Simulation summary

Calculations on substitutional P (Si site) at the (111) twin boundary of NiSi in the MnP structure (GB solute coverage = 0.88 atoms nm⁻²) with DFT (r2SCAN) yield a shortest P-Ni distance of 2.20 Å, a shortest P-Si distance of 2.20 Å and an expansion normal to the boundary, relative to the clean one of -0.01 Å. Calculations on the saddle point for breaking the Al-P bond of the AlCl2(H2O)-PH2 cluster (AlP model) by the OH⁻ anion in water (3 further explicit waters, etchant at 1 mol/L, hydrolysis; at this point: Al-P breaks and H transfer) with ωB97M-V/SMD//B3LYP-D4 yield a Al-P Wiberg bond order (bond to the leaving group) of 0.29, an intrinsic atomic orbital charge on the central Al of 1.15 e and an intrinsic atomic orbital charge on the leaving P of -0.63 e. Calculations on rock salt Al0.67Sc0.33N with Ca on 4.17% of the cation sites and Ti on 4.17% of the cation sites (stress-free, one quasi-random Al28Sc16Ti2Ca2N48 cell) with r²SCAN+rVV10 (remark: not checked against measurements) yield a lattice constant a of 4.258 Å. Calculations on an Ir dopant on a Hf site (IrHf) in HfN [Fm-3m] with optB86b-vdW on r²SCAN geometries (remark: not checked against measurements) yield a solution energy (against bulk Ir and bulk Hf) of 5.12 eV. Calculations on a Zn atom (bonded to 4 O at 1.98 to 2.03 Å) in amorphous mixed oxide of indium, gallium and zinc in the atomic proportions 2:3:1 (melt-quench model no. 5, without defects) with HSE06 on r²SCAN geometries (remark: such values missed their lab check; a learned potential made the glass; the sign means little, as η is near 1) yield a quadrupole coupling C_Q of ⁶⁷Zn of 13.8 MHz. Calculations on Hg on Zr's site in monoclinic ZrO2 [P21/c] (charge -1, spin 1/2, about C1 symmetry, nucleus: Zr with 7 O at 2.06 to 2.29 Å, 2.11 Å from the atom with the most spin) with PBEsol on HSE06 geometries (remark: this charge is never the stable one; the isotropic part lacks core polarization) yield an axial ⁹¹Zr hyperfine coupling b (A∥ = a + 2b) of -1.28 MHz. With DFT (r2SCAN), we obtain for a Si dopant on a Ga site paired with a H interstitial (Si_{Ga}–H_{i}) in 3C-GaP (charge 0, atom: Si with 1 H at 1.54 Å and 4 P at 2.28 to 2.61 Å, part of the defect) a Bader charge of Si (ground state) of 2.05 e. With r²SCAN on r²SCAN+rVV10 geometries, we obtain for intact adsorbed SiPh(OMe)3 on amorphous Al2O3 with 7.2 OH groups/nm² (surface concentration Γ = 0.45 nm⁻²) (remark: one small patch, and a learned potential made the glass; the surface is metastable, as it has a lower form) a shift of the vacuum level by the adsorbate (relative to the adsorbate-free surface) of -0.43 eV. Calculations on an In atom (with a share of the trapped electrons; neighbours O at 2.19, 2.25, 2.26 and 2.29 Å; nearest metal In at 2.95 Å; 4.56 Å from the defect) at an O vacancy holding one H (charge -1; as H on metal; the missing O was bonded to 3 In; nearest metals In at 1.8 Å, In at 2.1 Å, In at 2.4 Å, In at 3.4 Å and In at 3.6 Å) in amorphous indium-zinc oxide (5:1 In:Zn) with LAK ΔSCF on r²SCAN geometries (remark: not checked against measurements; a learned potential made the glass; it may ionize in a larger cell; metals trap two of the electrons, and in HSE06 such forms are almost never as stable as charge +1; without the cell's charged background, about 0.2 eV higher per unit of positive charge) yield a core-level In 3d binding-energy shift (relative to its element's mean in the defect-free film) of -0.51 eV. With DD-PBE0 on HSE06 geometries, we obtain for a Sc dopant on a Hf site (ScHf) in zircon-type HfSiO4 (charge +1, spin 1, about C1 symmetry, nucleus: O with 1 Si at 1.60 Å, 1 Hf at 2.19 Å and 1 Sc at 2.29 Å, 2.73 Å from the atom with the most spin) (remark: a lower, rearranged state exists) an isotropic ¹⁷O hyperfine coupling a of -5.50 MHz, an axial ¹⁷O hyperfine coupling b (A∥ = a + 2b) of -4.13 MHz and a net spin on the atom (in its Voronoi cell) of 0.080 electrons. With HSE06 ΔSCF, we obtain for an O atom (bonded to 3 Al at 1.76 to 1.99 Å; 2.4 Å from the defect's centre; 5.1 Å into the amorphous Al2O3 from the interface) at an O vacancy (charge 0; 6.7 Å into the amorphous Al2O3 from the interface) in a stack of Al2O3/Si(001) (remark: atoms' shifts narrowly missed their lab check; one small model of the interface; includes a wider rearrangement of the stack) a core-level O 1s binding-energy shift (relative to the same atom without the defect) of 0.06 eV. Calculations on the aqueous cleavage of the Si-N bond of Si(OSiH3)(NH2)2-NHSiH3 (a cluster model of silicon oxynitride) by HF2⁻ with NH4⁺ (3 further explicit waters, etchant at 1 mol/L, its parts already together, an alternative to the lowest path found, associative path) with PBE0-D3(BJ)/SMD//B3LYP-D4 (remark: this method missed its lab check; ωB97M-V's Si-N barriers are far below those from measured etch rates) yield a Gibbs energy barrier at 25 °C (largest rise from the reactants or any minimum reached first) of 67.7 kJ/mol. With r²SCAN ΔSCF on r²SCAN+rVV10 geometries, we obtain for an O atom (bonded to H and C; donating an H bond to O) of intact adsorbed hexafluoroacetylacetone (enol) on fluorinated w-ZnO(10-10), 11.9 F nm⁻² (surface concentration Γ = 0.75 nm⁻²) (remark: its lab check passed, but had no case like this; the surface is metastable, as it has a lower form; at best metastable, as a reacted form is lower; a bond of the surface opens) an initial-state part of the O 1s shift (relative to the substrate's own line) of 2.00 eV. Calculations on an O atom (neighbours Ga at 1.92 Å (which has 4 O), In at 2.23 Å (6 O), In at 2.27 Å (5 O), In at 2.40 Å (6 O); 2.77 Å from the defect) at an O vacancy holding one H (charge +1; as H on metal; the missing O was bonded to 1 In and 2 Ga; nearest metals Ga at 1.9 Å, Ga at 2.5 Å, In at 2.6 Å, In at 2.9 Å and Ga at 3.6 Å) in amorphous indium-gallium oxide (2:1 In:Ga) with HSE06 ΔSCF on r²SCAN geometries (remark: not checked against measurements; a learned potential made the glass; without the cell's charged background, about 0.2 eV higher per unit of positive charge) yield a core-level O 1s binding-energy shift (relative to its element's mean in the defect-free film) of 0.69 eV. With DFT (r2SCAN), we obtain for a Ga atom (bonded to 4 O; 3.05 Å from the defect) at interstitial H (charge -1; as H on metal; nearest metals In at 1.8 Å, Ga at 2.0 Å, Zn at 2.0 Å, Ga at 2.8 Å and Ga at 3.1 Å) in amorphous mixed oxide of indium, gallium and zinc in the atomic proportions 3:2:1 (remark: not checked against measurements; a learned potential made the glass; usually not the lowest form at this charge; without the cell's charged background, about 0.2 eV higher per unit of positive charge; with the core hole its sign may differ) an initial-state Ga 1s binding-energy shift (relative to its element's mean in the defect-free film) of 0.45 eV and an initial-state Ga 1s binding-energy shift (relative to the same atom without the defect) of -0.03 eV. Calculations on the reaction N-H* + SiH2(NEt2)2 → N-SiH2(NEt2)* + HNEt2 (first ligand exchange) on SiO2(101) (α-cristobalite, 4.9 NH2/nm²) (simulation box cross-sectional area: 1.63 nm2) with transition-state theory on rev-vdW-DF2//r²SCAN+rVV10 (remark: r2SCAN+rVV10 missed its lab check on barriers; the surface is metastable, as it has a lower form) yield a log10 of the rate constant of crossing the barrier in s⁻¹ (from the adsorbed state, 100 °C) of -5.2, a log10 of the rate constant of crossing the barrier in s⁻¹ (from the adsorbed state, 200 °C) of -1.5, a log10 of the rate constant of crossing the barrier in s⁻¹ (from the adsorbed state, 300 °C) of 0.9 and a log10 of the rate constant of crossing the barrier in s⁻¹ (from the adsorbed state, 400 °C) of 2.6. Calculations on Cl-substituted m-WO3(001), initially bare, with 3.7 O per nm² removed and 2 Cl added for each (periodic surface cell, 1.08 nm² in area) with r²SCAN+rVV10 (remark: from a provisional projection) yield a mean Cl-W ICOHP (added Cl bonded to 1 W) of -5.11 eV and a mean Cl-W bond order ICOBI (added Cl bonded to 1 W) of 0.87. Calculations on Al on 1L 1T-HfSe2 (one adsorbed atom) with r²SCAN+rVV10 (remark: may depend on the cell and k-mesh) yield a distance to the nearest Se atom (at the easiest hop's saddle) of 2.66 Å, a height above the clean surface's outermost atom (at the easiest hop's saddle) of 1.86 Å, a Bader charge (at the easiest hop's saddle) of 0.87 e and a magnitude of its Hirshfeld spin moment (at the easiest hop's saddle) of 0.00 μB. With PBE0-D3(BJ)/SMD//B3LYP-D4, we obtain for Si-N bond breaking by HF2⁻(aq) in SiCN modeled as a SiF3-NHSi(CH3)3 cluster (3 extra explicit H2O, [etchant] = 1 M, associative pathway) (remark: this method missed its lab check; in ωB97M-V/SMD it lies below a neighboring minimum, so is no barrier from that side) a Gibbs energy of the first transition state relative to the separated reactants (Si-F forms and H transfer, 25 °C) of 34.7 kJ/mol. Calculations on the second transition state in the aqueous cleavage of the Si-O bond of SiF3-OTi(OH)3 (a cluster model of a silicate of Ti) by HF2⁻ (3 further explicit waters, etchant at 1 mol/L, associative path; at this point: Si-F forms) with B3LYP-D4/C-PCM yield a Si-O distance (bond to the leaving group) of 1.683 Å, a magnitude of the imaginary frequency of 98 cm-1, a Si-F distance (forming bond) of 2.799 Å and an angle between the forming bond and the bond to the leaving group of 77 degrees. With r²SCAN+rVV10, we obtain for wurtzite Zn0.67Mg0.33O doped with 8.33% Ca on the cation sites (stress-free, one Zn28Mg16Ca4O48 SQS, most favourable unconstrained ferroelectric reversal path identified in a cell of 48 f.u.) a volume per cation site (at the transition state) of 23.29 Å³, a c/a ratio (at the transition state) of 1.326 and a calculated band gap (at the transition state) of 2.2 eV. Calculations on the V_Si–S complex in ZrSi2 [Cmcm] (lowest in energy of the symmetry-distinct Si sites, S coordination: 8 Si + 4 Zr, incl. vacancy formation relative to elemental Si, H2S reacting to give trapped S and free H2) with PBEsol on rescaled r²SCAN geometries (remark: not checked against measurements) yield a solution energy (without zero-point energy) of 0.70 eV and a solution energy (with zero-point energy from r2SCAN) of 0.60 eV. With DFT (r2SCAN), we obtain for a (100)-oriented surface of BP [F-43m] (18.1 Å slab, cut between atomic planes 1.13 Å apart, with P outermost on one side and B on the other, reconstructed in a cell of 3.21 × 6.41 Å, on the side cut with P outermost, for the P atom 2.06 Å below the outermost atom) (remark: may depend on the slab's thickness) a Bader charge of -0.56 e and a shortest P-B distance of 1.986 Å. Calculations on the etch step (*Si)Si(OH)3 + H2O2(g) → *Si(OH) + Si(OH)4(g) (H2O2 breaking the last Si-Si back bond; once the site has reacted with 2 H2O) on Si(110), with one H on each top Si atom (1.25 nm² cell) with r²SCAN+rVV10 (remark: not checked against measurements; may include the relief of strain in an etched pit) yield a reaction energy (from the separated reactants to the separated products) of -6.64 eV, a reaction energy (from the separated reactants to the adsorbed products, before desorption) of -7.31 eV and a desorption energy of the gaseous product of 0.67 eV.